{"formula": "Sc2Rh4Pd2B", "sg": "I4/mmm", "xc": "r2SCAN", "electric field gradient (EFG) Vzz at palladium nuclei [×10²¹ V/m²]": -4.33, "electric field gradient asymmetry η at the palladium nucleus": 0.00, "magnitude of the Pd quadrupole coupling constant [MHz]": 69.1, "frequency of the uppermost Pd NQR line [MHz]": 20.7, "electric field gradient (EFG) Vzz at boron nuclei [×10²¹ V/m²]": 0.57, "electric field gradient asymmetry η at the boron nucleus": 0.00}
{"formula": "C10H10N12NiO2", "sg": "P21/c", "xc": "r²SCAN+rVV10", "electric field gradient (EFG) Vzz at nickel nuclei [×10²¹ V/m²]": 1.64, "electric field gradient asymmetry η at the nickel nucleus": 0.61, "magnitude of the Ni quadrupole coupling constant [MHz]": 6.43, "frequency of the uppermost Ni NQR line [MHz]": 3.41, "electric field gradient (EFG) Vzz at oxygen nuclei [×10²¹ V/m²]": -12.3, "electric field gradient asymmetry η at the oxygen nucleus": 0.73}
{"formula": "Ta2Co2Rh", "sg": "P4/mbm", "xc": "r2SCAN", "electric field gradient (EFG) Vzz at tantalum nuclei [×10²¹ V/m²]": 6.71, "electric field gradient asymmetry η at the tantalum nucleus": 0.32, "magnitude of the Ta quadrupole coupling constant [MHz]": 514, "frequency of the uppermost Ta NQR line [MHz]": 109, "electric field gradient (EFG) Vzz at cobalt nuclei [×10²¹ V/m²]": 7.75, "electric field gradient asymmetry η at the cobalt nucleus": 0.21}
{"formula": "Cu2Ag5Zn4", "sg": "C2/m", "xc": "r2SCAN", "electric field gradient (EFG) Vzz at copper nuclei [×10²¹ V/m²]": -1.58, "electric field gradient asymmetry η at the copper nucleus": 0.41, "magnitude of the Cu quadrupole coupling constant [MHz]": 8.43, "frequency of the uppermost Cu NQR line [MHz]": 4.33}
{"formula": "TlCrAsO6", "sg": "C2", "xc": "r2SCAN", "electric field gradient (EFG) Vzz at arsenic nuclei [×10²¹ V/m²]": 5.61, "electric field gradient asymmetry η at the arsenic nucleus": 0.12, "magnitude of the As quadrupole coupling constant [MHz]": 42.2, "frequency of the uppermost As NQR line [MHz]": 21.1}
{"formula": "NbFeCoIr", "sg": "Pmmm", "xc": "r2SCAN", "electric field gradient (EFG) Vzz at niobium nuclei [×10²¹ V/m²]": 2.43, "electric field gradient asymmetry η at the niobium nucleus": 0.53, "magnitude of the Nb quadrupole coupling constant [MHz]": 18.8, "frequency of the uppermost Nb NQR line [MHz]": 3.06, "electric field gradient (EFG) Vzz at iron nuclei [×10²¹ V/m²]": 5.24, "electric field gradient asymmetry η at the iron nucleus": 0.66}
{"formula": "AgIn4F12", "sg": "I4/mmm", "xc": "r2SCAN", "electric field gradient (EFG) Vzz at silver nuclei [×10²¹ V/m²]": -1.58, "electric field gradient asymmetry η at the silver nucleus": 0.00, "electric field gradient (EFG) Vzz at indium nuclei [×10²¹ V/m²]": -2.59, "electric field gradient asymmetry η at the indium nucleus": 0.92, "magnitude of the In quadrupole coupling constant [MHz]": 48.3, "frequency of the uppermost In NQR line [MHz]": 7.48}
{"formula": "Sc4GaGeO", "sg": "Cmcm", "xc": "r2SCAN", "electric field gradient (EFG) Vzz at gallium nuclei [×10²¹ V/m²]": -2.71, "electric field gradient asymmetry η at the gallium nucleus": 0.01, "magnitude of the Ga quadrupole coupling constant [MHz]": 11.2, "frequency of the uppermost Ga NQR line [MHz]": 5.60, "electric field gradient (EFG) Vzz at germanium nuclei [×10²¹ V/m²]": -3.91, "electric field gradient asymmetry η at the germanium nucleus": 0.03}
{"formula": "CsLiSrCl4", "sg": "P21/m", "xc": "r²SCAN+rVV10", "electric field gradient (EFG) Vzz at cesium nuclei [×10²¹ V/m²]": -5.35, "electric field gradient asymmetry η at the cesium nucleus": 0.78, "magnitude of the Cs quadrupole coupling constant [MHz]": 0.443, "frequency of the uppermost Cs NQR line [MHz]": 0.089, "electric field gradient (EFG) Vzz at lithium nuclei [×10²¹ V/m²]": -0.036, "electric field gradient asymmetry η at the lithium nucleus": 0.22}
{"formula": "C4H12FeN10S4", "sg": "P-1", "xc": "r²SCAN+rVV10", "electric field gradient (EFG) Vzz at iron nuclei [×10²¹ V/m²]": 5.09, "electric field gradient asymmetry η at the iron nucleus": 0.73}
{"formula": "CaNiAlSi2", "sg": "I-4m2", "xc": "r2SCAN", "electric field gradient (EFG) Vzz at silicon nuclei [×10²¹ V/m²]": 1.70, "electric field gradient asymmetry η at the silicon nucleus": 0.21}
{"formula": "Ba3TaAs4", "sg": "Pnma", "xc": "r²SCAN+rVV10", "electric field gradient (EFG) Vzz at tantalum nuclei [×10²¹ V/m²]": 12.2, "electric field gradient asymmetry η at the tantalum nucleus": 0.28, "magnitude of the Ta quadrupole coupling constant [MHz]": 934, "frequency of the uppermost Ta NQR line [MHz]": 198}
{"formula": "TlPa(BO3)2", "sg": "C2/c", "xc": "r2SCAN", "electric field gradient (EFG) Vzz at thallium nuclei [×10²¹ V/m²]": 8.79, "electric field gradient asymmetry η at the thallium nucleus": 0.31, "electric field gradient (EFG) Vzz at protactinium nuclei [×10²¹ V/m²]": 6.74, "electric field gradient asymmetry η at the protactinium nucleus": 0.90, "electric field gradient (EFG) Vzz at boron nuclei [×10²¹ V/m²]": 3.08, "electric field gradient asymmetry η at the boron nucleus": 0.06}
{"formula": "RbNa3(NO3)4", "sg": "R32", "xc": "r2SCAN", "electric field gradient (EFG) Vzz at rubidium nuclei [×10²¹ V/m²]": -4.11, "electric field gradient asymmetry η at the rubidium nucleus": 0.00, "magnitude of the Rb quadrupole coupling constant [MHz]": 13.3, "frequency of the uppermost Rb NQR line [MHz]": 6.63, "electric field gradient (EFG) Vzz at sodium nuclei [×10²¹ V/m²]": -0.22, "electric field gradient asymmetry η at the sodium nucleus": 0.69}
{"formula": "LaNi2", "sg": "P6/mmm", "xc": "r2SCAN", "electric field gradient (EFG) Vzz at lanthanum nuclei [×10²¹ V/m²]": -8.11, "electric field gradient asymmetry η at the lanthanum nucleus": 0.00, "magnitude of the La quadrupole coupling constant [MHz]": 40.4, "frequency of the uppermost La NQR line [MHz]": 8.66, "electric field gradient (EFG) Vzz at nickel nuclei [×10²¹ V/m²]": -1.20, "electric field gradient asymmetry η at the nickel nucleus": 0.00}
{"formula": "BaSr2SnN", "sg": "P4/mmm", "xc": "r²SCAN+rVV10", "electric field gradient (EFG) Vzz at barium nuclei [×10²¹ V/m²]": -14.5, "electric field gradient asymmetry η at the barium nucleus": 0.00, "magnitude of the Ba quadrupole coupling constant [MHz]": 82.7, "frequency of the uppermost Ba NQR line [MHz]": 41.4, "electric field gradient (EFG) Vzz at strontium nuclei [×10²¹ V/m²]": -15.8, "electric field gradient asymmetry η at the strontium nucleus": 0.14}
{"formula": "NiVAsO6", "sg": "P-31c", "xc": "r²SCAN+U", "electric field gradient (EFG) Vzz at nickel nuclei [×10²¹ V/m²]": -0.43, "electric field gradient asymmetry η at the nickel nucleus": 0.00, "magnitude of the Ni quadrupole coupling constant [MHz]": 1.69, "frequency of the uppermost Ni NQR line [MHz]": 0.844, "electric field gradient (EFG) Vzz at vanadium nuclei [×10²¹ V/m²]": 2.79, "electric field gradient asymmetry η at the vanadium nucleus": 0.00}
{"formula": "C9H9ClN4O", "sg": "P-1", "xc": "r²SCAN+rVV10", "electric field gradient (EFG) Vzz at oxygen nuclei [×10²¹ V/m²]": -12.1, "electric field gradient asymmetry η at the oxygen nucleus": 0.88, "magnitude of the O quadrupole coupling constant [MHz]": 7.49, "frequency of the uppermost O NQR line [MHz]": 2.02, "electric field gradient (EFG) Vzz at chlorine nuclei [×10²¹ V/m²]": 34.6, "electric field gradient asymmetry η at the chlorine nucleus": 0.09}
{"formula": "LaMg4", "sg": "Immm", "xc": "r2SCAN", "electric field gradient (EFG) Vzz at lanthanum nuclei [×10²¹ V/m²]": 11.2, "electric field gradient asymmetry η at the lanthanum nucleus": 0.03, "magnitude of the La quadrupole coupling constant [MHz]": 55.6, "frequency of the uppermost La NQR line [MHz]": 11.9}
{"formula": "Nb2InC", "sg": "R3m", "xc": "r2SCAN", "electric field gradient (EFG) Vzz at indium nuclei [×10²¹ V/m²]": -20.5, "electric field gradient asymmetry η at the indium nucleus": 0.00, "magnitude of the In quadrupole coupling constant [MHz]": 383, "frequency of the uppermost In NQR line [MHz]": 63.9, "electric field gradient (EFG) Vzz at carbon nuclei [×10²¹ V/m²]": 0.16, "electric field gradient asymmetry η at the carbon nucleus": 0.00}
{"formula": "Ba2InBi2", "sg": "Cmc21", "xc": "r²SCAN+rVV10", "electric field gradient (EFG) Vzz at indium nuclei [×10²¹ V/m²]": 4.64, "electric field gradient asymmetry η at the indium nucleus": 0.23, "magnitude of the In quadrupole coupling constant [MHz]": 86.6, "frequency of the uppermost In NQR line [MHz]": 14.4}
{"formula": "AlOCl", "sg": "Pmmn", "xc": "r²SCAN+rVV10", "electric field gradient (EFG) Vzz at aluminum nuclei [×10²¹ V/m²]": -2.06, "electric field gradient asymmetry η at the aluminum nucleus": 0.33, "magnitude of the Al quadrupole coupling constant [MHz]": 7.31, "frequency of the uppermost Al NQR line [MHz]": 2.15, "electric field gradient (EFG) Vzz at oxygen nuclei [×10²¹ V/m²]": -1.76, "electric field gradient asymmetry η at the oxygen nucleus": 0.92}
{"formula": "Pd3Sn2As", "sg": "Cmc21", "xc": "r2SCAN", "electric field gradient (EFG) Vzz at tin nuclei [×10²¹ V/m²]": -16.8, "electric field gradient asymmetry η at the tin nucleus": 0.96, "electric field gradient (EFG) Vzz at arsenic nuclei [×10²¹ V/m²]": -7.60, "electric field gradient asymmetry η at the arsenic nucleus": 0.31, "magnitude of the As quadrupole coupling constant [MHz]": 57.2, "frequency of the uppermost As NQR line [MHz]": 29.1}
{"formula": "PbHfSi2O7", "sg": "C2", "xc": "r2SCAN", "electric field gradient (EFG) Vzz at silicon nuclei [×10²¹ V/m²]": 2.14, "electric field gradient asymmetry η at the silicon nucleus": 0.93}
{"formula": "LiClO4·3H2O", "sg": "P63mc", "xc": "r²SCAN+rVV10", "electric field gradient (EFG) Vzz at lithium nuclei [×10²¹ V/m²]": 0.029, "electric field gradient asymmetry η at the lithium nucleus": 0.00, "magnitude of the Li quadrupole coupling constant [MHz]": 0.028, "frequency of the uppermost Li NQR line [MHz]": 0.014, "electric field gradient (EFG) Vzz at hydrogen nuclei [×10²¹ V/m²]": 3.99, "electric field gradient asymmetry η at the hydrogen nucleus": 0.12}
{"formula": "Cs8As2Se", "sg": "Immm", "xc": "r²SCAN+rVV10", "electric field gradient (EFG) Vzz at arsenic nuclei [×10²¹ V/m²]": -4.25, "electric field gradient asymmetry η at the arsenic nucleus": 0.11, "magnitude of the As quadrupole coupling constant [MHz]": 31.9, "frequency of the uppermost As NQR line [MHz]": 16.0, "electric field gradient (EFG) Vzz at selenium nuclei [×10²¹ V/m²]": 5.86, "electric field gradient asymmetry η at the selenium nucleus": 0.09}
{"formula": "Ho5Au2Bi", "sg": "I4/mcm", "xc": "r2SCAN", "electric field gradient (EFG) Vzz at bismuth nuclei [×10²¹ V/m²]": -14.3, "electric field gradient asymmetry η at the bismuth nucleus": 0.00, "magnitude of the Bi quadrupole coupling constant [MHz]": 146, "frequency of the uppermost Bi NQR line [MHz]": 24.4}
{"formula": "Pd2Ga", "sg": "Pnma", "xc": "r2SCAN", "electric field gradient (EFG) Vzz at gallium nuclei [×10²¹ V/m²]": 5.09, "electric field gradient asymmetry η at the gallium nucleus": 0.09, "magnitude of the Ga quadrupole coupling constant [MHz]": 21.0, "frequency of the uppermost Ga NQR line [MHz]": 10.5}
{"formula": "Tl2SrCr2O8", "sg": "R-3m", "xc": "r2SCAN", "electric field gradient (EFG) Vzz at thallium nuclei [×10²¹ V/m²]": -6.13, "electric field gradient asymmetry η at the thallium nucleus": 0.00, "electric field gradient (EFG) Vzz at strontium nuclei [×10²¹ V/m²]": -10.8, "electric field gradient asymmetry η at the strontium nucleus": 0.00, "magnitude of the Sr quadrupole coupling constant [MHz]": 79.4, "frequency of the uppermost Sr NQR line [MHz]": 13.2}
{"formula": "Y3Ga5SiO14", "sg": "P3", "xc": "r2SCAN", "electric field gradient (EFG) Vzz at yttrium nuclei [×10²¹ V/m²]": -9.42, "electric field gradient asymmetry η at the yttrium nucleus": 0.83, "electric field gradient (EFG) Vzz at silicon nuclei [×10²¹ V/m²]": -2.35, "electric field gradient asymmetry η at the silicon nucleus": 0.00}
{"formula": "La6PtP2Se3", "sg": "C2/m", "xc": "r²SCAN+rVV10", "electric field gradient (EFG) Vzz at phosphorus nuclei [×10²¹ V/m²]": 0.57, "electric field gradient asymmetry η at the phosphorus nucleus": 0.24}
{"formula": "L12 TmPt3", "xc": "r2SCAN", "electric field gradient (EFG) Vzz at thulium nuclei [×10²¹ V/m²]": 0.00}